{"compound": "ordered ZnSe0.25S0.75", "space_group": "P-43m", "system": "Cr_i center, atomically ordered alloy", "method": "r2SCAN with HSE06 band edges", "remark": "a lower state may be missing", "zero phonon line (electron capture at charge +2) [eV]": 2.05, "relaxation energy (electron capture at charge +2) [eV]": 0.54, "emission width at 300 K (electron capture at charge +2) [eV]": 0.40}
{"compound": "ordered Hf0.5Zr0.5O2", "space_group": "P21", "system": "N_i center, atomically ordered alloy", "method": "HSE06", "remark": "a lower state may be missing; this method missed its lab check on levels", "zero phonon line (electron capture at charge 0) [eV]": 3.05, "relaxation energy (electron capture at charge 0) [eV]": 1.64, "emission peak if radiative (electron capture at charge 0) [eV]": 1.41, "emission width at 300 K (electron capture at charge 0) [eV]": 0.82}
{"compound": "wurtzite CdS", "system": "vanadium replacing Cd", "method": "HSE06", "remark": "this method missed its lab check on levels", "zero phonon line (hole capture at charge 0) [eV]": 1.79, "relaxation energy (hole capture at charge 0) [eV]": 0.52, "mean phonon energy (hole capture at charge 0) [meV]": 34, "lower bound on the Huang Rhys factor (hole capture at charge 0)": 15.3, "classical barrier to nonradiative capture (hole capture at charge 0) [eV]": 0.78, "emission peak if radiative (hole capture at charge 0) [eV]": 1.27}
{"compound": "ordered Ga0.25Al0.75P", "space_group": "P-43m", "system": "Nb_Al center, atomically ordered alloy", "method": "r2SCAN with HSE06 band edges", "zero phonon line (electron capture at charge +1) [eV]": 1.28, "relaxation energy (electron capture at charge +1) [eV]": 0.14, "mean phonon energy (electron capture at charge +1) [meV]": 43, "lower bound on the Huang Rhys factor (electron capture at charge +1)": 3.2, "classical barrier to nonradiative capture (electron capture at charge +1) [eV]": 2.38, "emission width at 300 K (electron capture at charge +1) [eV]": 0.22}
{"compound": "ordered AlSb0.125As0.875", "space_group": "F-43m", "system": "Re_Al center, ordered alloy, 16e, local environment 3As+1Sb, average bond 2.49 Å", "method": "r2SCAN with HSE06 band edges", "zero phonon line (electron capture at charge +1) [eV]": 0.90, "relaxation energy (electron capture at charge +1) [eV]": 0.10, "emission width at 300 K (electron capture at charge +1) [eV]": 0.17}
{"compound": "Al7BN8", "space_group": "Cm", "system": "Li on B's site, an ordered alloy", "method": "DD-RSH-CAM", "zero phonon line (electron capture at charge -1) [eV]": 3.88, "relaxation energy (electron capture at charge -1) [eV]": 0.86, "mean phonon energy (electron capture at charge -1) [meV]": 79, "lower bound on the Huang Rhys factor (electron capture at charge -1)": 10.9, "classical barrier to nonradiative capture (electron capture at charge -1) [eV]": 2.64, "emission peak if radiative (electron capture at charge -1) [eV]": 3.02}
{"compound": "orthorhombic ZrPbO3", "system": "Ge_Zr center", "method": "r2SCAN with HSE06 band edges", "remark": "the carriers may be the host's own; a charge may not be stable", "zero phonon line (electron capture at charge +4) [eV]": 3.05, "relaxation energy (electron capture at charge +4) [eV]": 0.85, "emission width at 300 K (electron capture at charge +4) [eV]": 0.53}
{"compound": "rhombohedral AlLaO3", "space_group": "R-3c", "system": "W_Al center", "method": "DD-RSH-CAM", "zero phonon line (hole capture at charge +2) [eV]": 3.54, "relaxation energy (hole capture at charge +2) [eV]": 1.13, "mean phonon energy (hole capture at charge +2) [meV]": 90, "lower bound on the Huang Rhys factor (hole capture at charge +2)": 12.6, "classical barrier to nonradiative capture (hole capture at charge +2) [eV]": 1.29, "emission peak if radiative (hole capture at charge +2) [eV]": 2.41}
{"compound": "ordered Mg0.5Zn0.5Se", "space_group": "P-4m2", "system": "Cr_Mg center, atomically ordered alloy", "method": "r2SCAN+rVV10 with HSE06 band edges", "remark": "this method missed its lab check on levels", "zero phonon line (electron capture at charge +1) [eV]": 1.86, "relaxation energy (electron capture at charge +1) [eV]": 0.35, "mean phonon energy (electron capture at charge +1) [meV]": 26, "lower bound on the Huang Rhys factor (electron capture at charge +1)": 13.6, "classical barrier to nonradiative capture (electron capture at charge +1) [eV]": 1.65, "emission width at 300 K (electron capture at charge +1) [eV]": 0.33}
{"compound": "ordered Mg0.25Zn0.75Se", "space_group": "P-43m", "system": "Re_Mg center, atomically ordered alloy", "method": "DD-RSH-CAM", "zero phonon line (electron capture at charge +2) [eV]": 2.43, "relaxation energy (electron capture at charge +2) [eV]": 0.27, "mean phonon energy (electron capture at charge +2) [meV]": 24, "lower bound on the Huang Rhys factor (electron capture at charge +2)": 11.2, "classical barrier to nonradiative capture (electron capture at charge +2) [eV]": 4.37, "emission peak if radiative (electron capture at charge +2) [eV]": 2.16}
{"compound": "alpha-As2Te3", "system": "Mn_i center", "method": "r2SCAN+rVV10 with HSE06 band edges", "remark": "a lower state may be missing; this method missed its lab check on levels", "zero phonon line (hole capture at charge 0) [eV]": 0.47}
{"compound": "ordered In0.25Al0.75P", "space_group": "P-43m", "system": "Mg_i center, atomically ordered alloy", "method": "r2SCAN with HSE06 band edges", "remark": "a lower state may be missing; the guest may have taken a host atom's site", "zero phonon line (hole capture at charge 0) [eV]": 2.09, "relaxation energy (hole capture at charge 0) [eV]": 1.06, "emission width at 300 K (hole capture at charge 0) [eV]": 0.56}
{"compound": "ordered Sc0.125Al0.875N", "space_group": "Cm", "system": "Pd_Al center, chemically ordered alloy, 2a site, 4 N neighbors, mean bond length 1.91 Å", "method": "r2SCAN with HSE06 band edges", "zero phonon line (electron capture at charge 0) [eV]": 2.93, "relaxation energy (electron capture at charge 0) [eV]": 0.96, "mean phonon energy (electron capture at charge 0) [meV]": 54, "lower bound on the Huang Rhys factor (electron capture at charge 0)": 17.6, "classical barrier to nonradiative capture (electron capture at charge 0) [eV]": 1.02, "emission width at 300 K (electron capture at charge 0) [eV]": 0.61}
{"compound": "As2Se3", "space_group": "C2/m", "system": "Pd_i center", "method": "DD-RSH-CAM", "remark": "a lower state may be missing; a charge may not be stable; this method missed its lab check on levels", "zero phonon line (electron capture at charge +1) [eV]": 0.68}
{"compound": "rutile MgF2", "space_group": "P42/mnm", "system": "Rh_Mg center", "method": "DD-RSH-CAM", "zero phonon line (hole capture at charge 0) [eV]": 7.47, "relaxation energy (hole capture at charge 0) [eV]": 2.62, "mean phonon energy (hole capture at charge 0) [meV]": 55, "lower bound on the Huang Rhys factor (hole capture at charge 0)": 47.2, "classical barrier to nonradiative capture (hole capture at charge 0) [eV]": 2.24, "emission peak if radiative (hole capture at charge 0) [eV]": 4.85}
{"compound": "MgZnO2", "space_group": "Pmc21", "system": "P on Zn's site, an ordered alloy", "method": "r2SCAN with HSE06 band edges", "remark": "an unsure finite-size correction", "zero phonon line (hole capture at charge +1) [eV]": 3.01, "relaxation energy (hole capture at charge +1) [eV]": 2.24, "mean phonon energy (hole capture at charge +1) [meV]": 30, "lower bound on the Huang Rhys factor (hole capture at charge +1)": 74.2, "classical barrier to nonradiative capture (hole capture at charge +1) [eV]": 0.07}